Q: What does HSE06+D3(BJ)//r2SCAN+rVV10 give for Fe ad-cluster of 6 atoms on a freestanding MoS2 sheet one layer thick, lacking one in 16 of its top S atoms (unreacted with the surface) (remark: the same calculation in r2SCAN+rVV10 missed its lab check; the program warned about an electronic state; the flat form isn't level)?
A: The heaped or upright minus flat-lying energy difference is -0.90 eV.

Task: estimate the rev-vdW-DF2 result for a 3-atom Mn nanocluster on the (101) face of α-cristobalite SiO2 carrying 2.4 Me3SiO groups/nm² and 2.4 OH groups/nm² (unreacted with the surface) (remark: the same calculation in r2SCAN+rVV10 missed its lab check; may include a change of the surface itself; an atom lies within the surface; rests on an intact structure that is metastable against reacting with the surface; its magnetic state differs between methods; the flat form isn't level).
Answer: heaped or upright minus flat-lying energy difference -0.62 eV

Task: estimate the HSE06+D3(BJ)//r2SCAN+rVV10 result for Ta_4/ML-MoTe2 (ML = monolayer) (unreacted with the surface) (remark: the same calculation in r2SCAN+rVV10 missed its lab check; the flat form isn't level).
Answer: heaped or upright minus flat-lying energy difference -1.32 eV

Q: What does RPBE give for Ni_3 on F-terminated TiN(111), F filling every site of the next N layer (unreacted with the surface) (remark: the same calculation in r2SCAN+rVV10 missed its lab check; rests on an intact structure that is metastable against reacting with the surface; an idealized termination)?
A: The heaped or upright minus flat-lying energy difference is -0.28 eV.

Q: What does r2SCAN+rVV10 give for a 4-atom Bi cluster on θ-TaN(0001), with a full layer of NH in the places of the next N (unreacted with the surface) (remark: this method missed its lab check; the program warned about an electronic state; the slab's magnetism may be an artefact; an idealized termination)?
A: The heaped or upright minus flat-lying energy difference is -1.35 eV.

Task: estimate the r2SCAN+rVV10 result for a 6-atom Al cluster on bare C54-TiSi2(001) (unreacted with the surface) (remark: this method missed its lab check; a larger cell may hold a lower, longer shape; the thin slab distorts; the surface is metastable, as it has a lower form).
Answer: heaped or upright minus flat-lying energy difference 0.27 eV

Task: estimate the DFT (PBEsol) result for cluster of 6 Mn atoms on Rh(111) (unreacted with the surface) (remark: the same calculation in r2SCAN+rVV10 missed its lab check).
Answer: heaped or upright minus flat-lying energy difference 1.33 eV

Task: estimate the rev-vdW-DF2 result for Au_5/ML-MoSe2 (ML = monolayer) (unreacted with the surface) (remark: the same calculation in r2SCAN+rVV10 missed its lab check; the flat form isn't level).
Answer: heaped or upright minus flat-lying energy difference -0.09 eV

Task: estimate the HSE06+D3(BJ)//r2SCAN+rVV10 result for a 4-atom Mg cluster on bare Si(100), with buckled dimers (p(2×2)) (unreacted with the surface) (remark: the same calculation in r2SCAN+rVV10 missed its lab check; may include a change of the surface itself; an atom lies within the surface).
Answer: heaped or upright minus flat-lying energy difference 1.56 eV

Task: estimate the DFT (PBEsol) result for Nb_4/1T-HfS2 (monolayer) (unreacted with the surface) (remark: the same calculation in r2SCAN+rVV10 missed its lab check; rests on an intact structure that is metastable against reacting with the surface; the flat form isn't level).
Answer: heaped or upright minus flat-lying energy difference -0.59 eV

Task: estimate the r2SCAN+rVV10 result for a 2-atom ruthenium nucleus on the clean monoclinic WO3(001) surface (unreacted with the surface) (remark: this method missed its lab check; an atom lies within the surface; may include a change of the surface itself).
Answer: heaped or upright minus flat-lying energy difference 0.74 eV

Task: estimate the r2SCAN+rVV10 result for cluster of 4 Re atoms on Mo(110) (unreacted with the surface) (remark: this method missed its lab check).
Answer: heaped or upright minus flat-lying energy difference 2.25 eV